formula & space group & case & functional & result \\
\hline
Tc2Br8F & P-1, no. 2 & - & HSE06 & computed E_g 0.09 eV \\
RbCdFeBr5 & C2/c & - & r2SCAN+U+rVV10 & ΔH_f -1.17 eV/atom \\
GaZn3Cu4Ca2 & P-4m2, no. 115 & - & r2SCAN & hyperbolic window width 0.00 eV; mean interband ε″ (800–2500 nm) 50 \\
MoAg2O2F4 & C2/m, no. 12 & - & r2SCAN+rVV10 & rate of change of the band gap with pressure -41.3 meV/GPa; computed derivative of the band gap with respect to ln V 1.83 eV; computed volume deformation potential of the minimum direct band gap 1.25 eV; bulk modulus (K) 44.4 GPa \\
RuMoV6 & Amm2, no. 38 & - & r2SCAN & V–Ru nearest-neighbor distance 2.52 Å; V–Mo nearest-neighbor distance 2.53 Å; V–V nearest-neighbor distance 2.53 Å \\
CsKAgSb & P21/m & - & r2SCAN+rVV10 & Ag–Sb nearest-neighbor distance 2.69 Å; K–Sb nearest-neighbor distance 3.56 Å; Cs–Ag nearest-neighbor distance 3.75 Å \\
ThCeBa2N4 & P2/m, no. 10 & - & r2SCAN & ΔH_f -1.31 eV/atom \\
Cu3CaO4 & Cmmm, no. 65 & - & HSE06 & computed E_g^dir 3.36 eV \\
Ta5Rh4Ir & P4/mmm & - & r2SCAN & B_0 264 GPa \\
TiNbAl2 & I-4m2 & - & r2SCAN & L* (CIELAB colour) 78; color coordinate a* 0.00; yellowness (b*) -2; CIELAB chroma 2 \\
IrIn2O6 & Pnnm, no. 58 & - & r2SCAN & In 5s electron count per atom (filled states) 0.5; VBM-referenced center of mass of the occupied In 5s partial DOS -5.18 eV; In 5p electron count per atom (filled states) 0.6; VBM-referenced center of mass of the occupied In 5p partial DOS -3.75 eV; Ir 5d electron count per atom (filled states) 6.0; VBM-referenced center of mass of the occupied Ir 5d partial DOS -4.82 eV \\
RuNiBa2O6 & R-3m, no. 166 & - & r2SCAN+U & nickel site moment 1.65 Bohr magnetons \\
SnNiF4 & P-1, no. 2 & - & r2SCAN+U & C45 -1.9 GPa; C46 -1.6 GPa; C56 -7.0 GPa \\
LiSr2Pt2Al & Ibam & - & r2SCAN & bare Drude plasma energy 2.70 eV; smallest principal value of unscreened ħω_p 1.82 eV; plasmonic quality factor −ε_1/ε_2 at 633 nm 0.51; percentage of solar radiation absorbed by an opaque slab 42 %; visible light transmittance of a 10 nm film 38 %; hyperbolic window width 0.00 eV \\
Cu11Sb3 & Amm2, no. 38 & 121Sb Mössbauer spectrum & r2SCAN & average isomer shift relative to InSb 0.75 mm/s \\
C19H12INO & P2_1, no. 4 & - & r2SCAN+rVV10 & m_h* (4° from a) 5.9 m_0; effective mass of holes in the b direction 36 m_0; hole mass 4° off the ab-plane normal 39 m_0 \\
Co3Zr2 & Immm, no. 71 & - & r2SCAN & average QTAIM charge of Zr 1.43 e; average QTAIM charge of Co -0.95 e \\
SnIn2Au4 & R-3m, no. 166 & - & r2SCAN & interband contribution to ε_2 at 0.5 eV 186; interband contribution to ε_2 at 0.75 eV 93; interband contribution to ε_2 at 1 eV 58; interband contribution to ε_2 at 1.25 eV 36; interband contribution to ε_2 at 1.5 eV 33; interband contribution to ε_2 at 2 eV 15 \\
HfMgAs2 & R-3m, no. 166 & - & r2SCAN & ρλ along the worst axis 60.6 ×10⁻¹⁶ Ω m² \\
Cu2Au3Al2 & C2/m & - & r2SCAN & Cu 3d electron count per atom (filled states) 9.8; centre of gravity of the occupied Cu 3d states with respect to the Fermi energy -3.35 eV; Au 5d electron count per atom (filled states) 9.7; centre of gravity of the occupied Au 5d states with respect to the Fermi energy -5.25 eV; Al 3p electron count per atom (filled states) 2.6; centre of gravity of the occupied Al 3p states with respect to the Fermi energy -4.48 eV \\
SnSc3Rb3Se8 & R-3m, no. 166 & - & r2SCAN+rVV10 & Sc–Se nearest-neighbor distance 2.72 Å; Sn–Se nearest-neighbor distance 2.73 Å; Rb–Se nearest-neighbor distance 3.38 Å \\
InPd6Sr2Si & C2/m, no. 12 & - & r2SCAN & Si 3p electron count per atom (filled states) 2.8; centre of gravity of the occupied Si 3p states with respect to the Fermi energy -3.63 eV \\
Ga5InMg7 & Imm2, no. 44 & - & r2SCAN & hyperbolic window width 0.00 eV; mean interband ε″ (800–2500 nm) 89 \\
RuMnNbTa & P4mm, no. 99 & - & r2SCAN & G-modulus 101 GPa; E 268 GPa; Poisson's ratio ν 0.32; ρ 11.9 g/cm^3; bulk modulus (K) 253 GPa; universal elastic anisotropy (A_U) 0.19 \\
Ir2RhCaB2 & Cmmm, no. 65 & - & r2SCAN & bare Drude plasma energy 4.10 eV; smallest principal value of unscreened ħω_p 3.91 eV; lowest volume plasmon energy E_p 18.11 eV; percentage of solar radiation absorbed by an opaque slab 51 %; visible light transmittance of a 10 nm film 27 %; hyperbolic window width 0.00 eV \\
Y3Zn8Ga3 & Immm & - & r2SCAN & B_0 84 GPa \\
cubic perovskite PuBaO3 & - & - & r2SCAN+U & magnetization M 0.00 μ_B/atom \\
BaAlBO4 & Cm & - & r2SCAN & magnitude of C_Q(Al) 0.899 MHz; highest pure quadrupole resonance frequency of aluminum 0.250 MHz; principal component of the electric field gradient at the boron site 0.057 ×10²¹ V/m²; quadrupole asymmetry parameter for boron 0.39; magnitude of C_Q(B) 0.056 MHz; highest pure quadrupole resonance frequency of boron 0.029 MHz \\
TiRu4Al3 & I4/mmm & - & r2SCAN & Ti 3d projected DOS at the Fermi level (states/eV per Ti atom) 0.28; Ru 4d projected DOS at the Fermi level (states/eV per Ru atom) 1.21; Al 3p projected DOS at the Fermi level (states/eV per Al atom) 0.24 \\
LiYb2Fe2N3 & C2/c & - & r2SCAN & average volume of lithium atoms by Bader partitioning 3.1 Å³; average volume of ytterbium atoms by Bader partitioning 15.0 Å³; average volume of iron atoms by Bader partitioning 14.3 Å³; average volume of nitrogen atoms by Bader partitioning 13.7 Å³ \\
VCaAsO6 & P-31c, no. 163 & - & r2SCAN & rate of change of the band gap with pressure 6.0 meV/GPa; computed derivative of the band gap with respect to ln V -0.68 eV; computed volume deformation potential of the minimum direct band gap -0.80 eV; bulk modulus (K) 113 GPa \\
ZnCa2Ba & P4/mmm, no. 123 & - & r2SCAN & volume per atom 37.5 Å³/atom \\